Computed values

Calculations on the reaction H(g) + Cl* → HCl(g) (abstraction by a radical) at a surface Si atom at a step's edge on H-precovered 4H-SiC(000-1) surface with bilayer steps, bare only where the reaction needs open sites (next to an H-covered Si atom, in-plane cell area 2.62 nm²) with transition-state theory on HSE06-D3(BJ)//r²SCAN+rVV10 (remark: r2SCAN+rVV10 missed its lab check on barriers) yield a log10 of the reaction rate per free site in s⁻¹ from the gas at 1 Torr and 1100 °C of 3.4, a log10 of the reaction rate per free site in s⁻¹ from the gas at 1 Torr and 1350 °C of 3.8 and a log10 of the reaction rate per free site in s⁻¹ from the gas at 1 Torr and 1600 °C of 4.0.

With ωB97X-D3(BJ), we obtain for gaseous In(tBu)2⁻ (singlet, anion of: bis(tert-butyl)indium) a Hirshfeld atomic charge of In of -0.04 e and a Hirshfeld charge on each tert-butyl ligand of -0.48 e.

With DD-RSH-CAM + a hydrogenic model with r²SCAN's band mass, we obtain for Ba at the Cu position (BaCu) in cuprite dicopper oxide (remark: spin-orbit coupling matters here, and is left out; this method missed its lab check) a trap level Et − Ev (0/+1) of 2.19 eV and a trap depth Ec − Et (0/+1) of 0.15 eV.

Calculations on thiophene adsorbed on amorphous SiO2 with 4.1 OH per nm² (1.45 nm² cell, gas at 10 Pa) with transition-state theory on ωB97M-V//r²SCAN+rVV10 (remark: not checked against measurements; one patch of a glass that a learned potential made; the reference surface relaxed to a lower form; the slab has a lower form) yield a log10 of the equilibrium site occupancy (fraction of sites) by the intact molecule at 250 °C, neglecting reactions of -5.7.

With transition-state theory on r²SCAN+rVV10, we obtain for tetrakis(dimethylamido)hafnium adsorbed on a full inhibitor layer of acetylacetone (enol) (bound by Hacac → C5H7O2* + ½ H2; 2.7 per nm²), less one molecule per cell, on clean (111) surface of copper (in-plane cell area 1.48 nm², pressure of the gas 10 Pa) (remark: not checked against measurements; the inhibitors move aside, over an unknown barrier; with estimated vibrations) a log10 of the equilibrium site occupancy (fraction of sites) by the intact molecule at 250 °C, neglecting reactions of -7.1.

With transition-state theory on r²SCAN+rVV10, we obtain for the reaction S-S + HF → S-F + H-S of one molecule with one S-S bond in GeS2 (amorphous) (at one 2.02 Å bond picked for a low product and as typical, with the attacked S bonded to 1 S and 1 Ge, and the leaving S to 1 S and 1 Ge at an angle of 105° to the bond) (remark: not checked against measurements; a learned potential made the glass; no tunnelling or back reaction) a log10 of the pre-exponential factor in s⁻¹ at 900 °C, including the zero-point contribution of 12.3.

Calculations on an O atom (bonded to 3 In and 1 Zn; 2.95 Å from the defect) at an O vacancy holding one H (charge -1; as H on metal; the missing O was bonded to 1 In, 1 Ga and 1 Zn; nearest metals Zn at 2.0 Å, In at 2.1 Å, Ga at 2.2 Å, Ga at 2.6 Å and Ga at 2.9 Å) in a-InGaZnO4 with LAK on r²SCAN geometries (remark: such values missed their lab check; a learned potential made the glass; it may ionize in a larger cell; metals trap two of the electrons, and in HSE06 such forms are almost never as stable as charge +1; the sign means little, as η is near 1) yield a ¹⁷O NMR quadrupolar coupling parameter C_Q of -2.06 MHz.

With r²SCAN+rVV10, we obtain for a surface O atom (bonded to 2 Hf, and to Zr of the adsorbate; level with the adsorbate-free surface's top heavy atom) beside intact adsorbed ZrCl4 on bare monoclinic HfO2(-111) (coverage 0.76 per nm²) (remark: partly dissociated, with a bond stretched by over 18%) a shortest O–Hf bond length of 2.16 Å, a max. O-Hf bond distance of 2.21 Å and an O–Zr(ads) bond length of 1.99 Å.

Calculations on HCHO* on mixed Ru/Si-terminated RuSi(110) (CsCl structure) with optB88-vdW//rev-vdW-DF2 (remark: the same calculation in rev-vdW-DF2 missed its lab check) yield a ΔE_ads (negative for stable adsorption) of -1.05 eV and an E_form (ref. CH4(g), H2O(g), H2(g)) of 1.22 eV.

Calculations on a Zn atom (neighbours O at 1.97, 1.97, 1.98 and 2.16 Å; nearest metal Ga at 2.69 Å; 2.2 Å from the defect) at an O vacancy (charge +2; the missing O was bonded to 1 Ga and 3 Zn; nearest metals Ga at 1.8 Å, Zn at 2.0 Å, Zn at 2.2 Å, Zn at 2.7 Å and In at 3.6 Å) in amorphous In-Ga-Zn-O (In:Ga:Zn = 2:1:2) with HSE06 ΔSCF on r²SCAN geometries (remark: not checked against measurements; a learned potential made the glass; without the cell's charged background, about 0.2 eV higher per unit of positive charge) yield a Zn 2p XPS binding energy shift vs. the mean over Zn atoms in the defect-free film of 0.52 eV.

With DFT (r2SCAN), we obtain for a Ga atom (neighbours O at 1.81, 1.83 and 1.84 Å; nearest metal Ga at 3.16 Å; 1.81 Å from the defect) with the most spin in its sphere at an O vacancy (charge +1; the missing O was bonded to 1 Ga and 3 Zn; nearest metals Ga at 1.8 Å, Zn at 2.1 Å, Zn at 2.2 Å, Zn at 2.2 Å and In at 2.9 Å) in amorphous In-Ga-Zn-O (In:Ga:Zn = 1:1:2) (remark: a learned potential made the glass; it may ionize in a larger cell; this form is never the stable one in HSE06) an integrated s spin density within the atom's PAW sphere of 0.048 electrons, a p contribution to the atom's net spin in its projector augmented-wave (PAW) sphere of 0.055 electrons and an on-site d spin population (PAW sphere) of 0.015 electrons.

With LAK on r²SCAN geometries, we obtain for an H atom (of a hydroxyl; nearest O at 0.993 and 1.77 Å; its O has Ga at 2.00 Å (which has 6 O), In at 2.18 Å (6 O), In at 2.51 Å (6 O)) at interstitial H (charge +1; as a hydroxyl; nearest metals Ga at 2.4 Å, In at 2.6 Å, In at 2.6 Å, In at 2.9 Å and Ga at 3.2 Å) in amorphous In-Ga-Zn-O (In:Ga:Zn = 4:1:1) (remark: such values missed their lab check, which had only other elements; a learned potential made the glass) a quadrupolar coupling C_Q(²H) of 0.208 MHz and a quadrupole asymmetry parameter η of 0.04.

Calculations on adsorbed SiBr2(CH3)2 on W(110) with RPBE//rev-vdW-DF2 (remark: the same calculation in rev-vdW-DF2 missed its lab check) yield a ΔE_ads (negative for stable adsorption) of 0.20 eV and a reaction energy of formation from gaseous CH4, SiH4, HBr and H2 of -0.75 eV.

Calculations on an O atom (neighbours Ga at 1.83 Å (which has 4 O), Ga at 1.91 Å (5 O), Ga at 1.93 Å (6 O)) in a-Ga2O3 (defect-free quenched configuration #2) with r²SCAN ΔSCF (remark: not checked against measurements; a learned potential made the glass) yield an O 1s XPS binding energy shift vs. the mean over O atoms in the defect-free film of 0.06 eV.

With DFT (r2SCAN), we obtain for an ordered alloy with Ge substituting for 1 of 8 Al atoms in aluminium nitride (AlN) (P6_3mc) (hexagonal wurtzite, P3m1-symmetric Al7GeN8 cell with no net charge, stretched along [0001], free of lateral and shear stress) (remark: run without spin, though a magnetic state lies lower at the highest stress) a lateral strain ε_lat normal to the plane containing the load axis and [2-1-10] at 13.8% longitudinal tensile strain of -1.8 %, a lateral strain ε_lat normal to the plane containing the load axis and [2-1-10] at 14.4% longitudinal tensile strain of -1.8 % and a lateral strain ε_lat normal to the plane containing the load axis and [2-1-10] at 14.7% longitudinal tensile strain of -1.4 %.

With TASK on r²SCAN+rVV10 geometries, we obtain for (111)-oriented polar orthorhombic Hf0.5Zr0.5O2 (space group Pca2_1) between short-circuited (0001)-oriented ruthenium electrodes (6 cation planes thick, ordered alloy, hcp Ru strained to fit the film, abrupt single-domain model, polarization counted from cubic fluorite, with 1/2 O removed for each outermost cation at its top interface, polarized toward the top interface) (remark: not checked against measurements) an internal electric field along the film normal (positive along the polarization) of -1.3 MV/cm.

With a collision-limit estimate on PBE0-D3(BJ), we obtain for the gas-phase reaction AlMe2(OSiH3) → AlMe(OSiH3) + Me (remark: not checked against measurements) an upper-limit estimate of log10(k∞ / s⁻¹) at T = 200 °C of -19.8, an upper-limit estimate of log10(k∞ / s⁻¹) at T = 300 °C of -13.4 and an upper-limit estimate of log10(k∞ / s⁻¹) at T = 400 °C of -8.9.

Calculations on the gas-phase protolysis InF3 + HI → InF2I + HF with PBE0-D3(BJ)//ωB97X-D3(BJ) yield a molar reaction enthalpy ΔrH at T = 298 K of -101.5 kJ mol⁻¹.

Calculations on an Al vacancy defect (VAl) in sapphire (aluminium oxide) (charge +3, spin 2, about C1 symmetry, nucleus: O with 4 Al at 1.88 to 2.03 Å, 2.47 Å from the atom with the most spin) with hybrid DFT (HSE06) (remark: a lower, rearranged state exists; the state is in doubt; the ground state is unsure) yield a principal component of A(¹⁷O) with the smallest absolute value of 1.23 MHz, a ¹⁷O principal hyperfine coupling constant (middle by magnitude) of 1.26 MHz, a ¹⁷O principal hyperfine coupling constant (largest in magnitude) of -20.1 MHz and a core correction A1c to the ¹⁷O Fermi-contact hyperfine coupling of 5.91 MHz.

Calculations on PrAlO3 (ilmenite type) (fully relaxed, space group R-3) with r²SCAN+rVV10 (remark: not checked against measurements; the ilmenite-type cell's phonons weren't tested) yield an average length of the bonds to praseodymium of 2.372 Å, an effective coordination number of Pr of 5.3, an average length of the bonds to aluminum of 1.946 Å and an effective coordination number of Al of 6.

Calculations on lithium and vanadium co-doped zinc blende AlN, 16.7 at.% Li and 16.7 at.% V on the cation sublattice (σ = 0, single SQS configuration, Al32Li8V8N48) with r²SCAN+rVV10 (remark: an electronic state is unsure) yield an effective coordination number of Al of 3.8, an average bond distance of Al to its bonded neighbors of 1.881 Å, an effective coordination number of V of 3.8, an average bond distance of V to its bonded neighbors of 1.809 Å, an effective coordination number of Li of 3.7 and an average bond distance of Li to its bonded neighbors of 2.014 Å.

Calculations on interstitial Y in diamond cubic Si (Fd-3m) (charge +3) with DFT (r2SCAN) (remark: such values missed their lab check; one k-point can split like atoms by about 0.3 eV; the frozen core may make Si's shifts 10 to 20% too large) yield an initial-state Si 2p core-level shift (CLS) in binding energy vs. pristine bulk, mean over 4 atoms 2.6 Å from the defect centre of 1.55 eV, an initial-state Si 2p core-level shift (CLS) in binding energy vs. pristine bulk, mean over 6 atoms 2.9 Å from the defect centre of 1.26 eV and an initial-state Si 2p core-level shift (CLS) in binding energy vs. pristine bulk, mean over 5 atoms 4.6 Å from the defect centre of 0.76 eV.

With rev-vdW-DF2, we obtain for the reaction RuO(cod)* → RuO* + cod* on Ru(0001) (cod: 1,5-cyclooctadiene) (remark: this method missed its lab check; the saddle has no imaginary mode on a rigid slab; DFT didn't follow the whole path) a transition-state energy relative to the adsorbed reactant of 1.38 eV.

With ωB97M-V//ωB97X-D3(BJ), we obtain for the gas-phase dissociative ionization e⁻ + AlH(NMe3) → AlH⁺ + NMe3 + 2 e⁻ (remark: not checked against measurements) a thermodynamic threshold (T = 0 K) of 8.87 eV.

Calculations on an O atom (neighbours Ga at 1.83 Å (which has 4 O), Ga at 1.92 Å (5 O), Ga at 1.98 Å (5 O)) in amorphous In-Ga-Zn oxide (In:Ga:Zn = 1:4:1) (defect-free, quenched sample 1) with LAK ΔSCF on r²SCAN geometries (remark: not checked against measurements; a learned potential made the glass) yield an O 1s XPS binding energy shift vs. the mean over O atoms in the defect-free film of -0.30 eV.

Calculations on dissolved Ni in MoN (Pnma) (rich limits set by the pure elements or spontaneous vacancies, ignoring other compounds) with DFT (r2SCAN) (remark: this method missed its lab check; the perfect host can distort, which makes this less sure; this route is in doubt) yield a Mo-rich equilibrium activation enthalpy of diffusion via V_Mo, with its most stable site as the zero of energy of 3.16 eV and an activation energy for Mo-vacancy-mediated diffusion at equilibrium under N-rich conditions, referenced to the most stable site of 2.13 eV.

With ωB97X-D3(BJ), we obtain for gaseous GaCl3(NMe3)⁺ (doublet, in loosely held pieces, cation of: trichloro(trimethylamine)gallium) a distance between the closest pair of gallium and chlorine atoms of 2.079 Å and a Ga–N separation of 4.473 Å.

With ωB97M-V//ωB97X-D3(BJ), we obtain for the process e⁻ + Al(NCO)2 → Al(NCO)⁻ + NCO (DEA, gas phase) (remark: not checked against measurements) a thermodynamic threshold (T = 0 K) of 2.92 eV.

Calculations on the O interstitial (O(i)) in aluminium (Al) (Fm-3m) (at the lowest point of the migration energy curve) with RPBE (remark: the same calculation in PBEsol missed its lab check) yield a one third of the trace of the isotropic elastic dipole tensor, Tr(P)/3 (positive if the defect expands the lattice) of 4.3 eV.

Calculations on one Kr atom in amorphous C96H54 (a-C:H, [H] = 36 at.%) (site of lowest insertion energy in one supercell, nearest atom of the unperturbed glass 2.89 Å from its center, tightest contact Kr–H 2.90 Å) with rev-vdW-DF2 on r²SCAN+rVV10 geometries (remark: not checked against measurements; the glass is a bond-switching model) yield an E(host + dissolved gas) − E(host) − E(free gas) of -0.39 eV.

With hybrid DFT (HSE06), we obtain for interstitial H near the interface of amorphous HfO2 on amorphous SiO2 (0.5 Å into the amorphous SiO2 from interface 2, bonded to 1 O at charge +1, bonded to 1 Si at charge -1) (remark: one site in one model; the H stays a proton, with its electrons on the stack's own atoms; this method missed its lab check) an isotropic 177Hf hyperfine splitting constant of the atom bearing the most spin density, in the 0 charge state of 95.0 MHz.

With LAK on r²SCAN geometries, we obtain for a Zn atom (bonded to 4 O; 3.32 Å from the defect) at an O vacancy holding one H (charge -1; as H on metal; the missing O was bonded to 1 In and 3 Zn; nearest metals Zn at 1.6 Å, Zn at 1.8 Å, In at 2.0 Å, Zn at 2.2 Å and Zn at 3.1 Å) in amorphous In-Ga-Zn-O (In:Ga:Zn = 5:1:6) (remark: such values missed their lab check; a learned potential made the glass; it may ionize in a larger cell; metals trap two of the electrons, and in HSE06 such forms are almost never as stable as charge +1) a C_Q(⁶⁷Zn) of 25.6 MHz.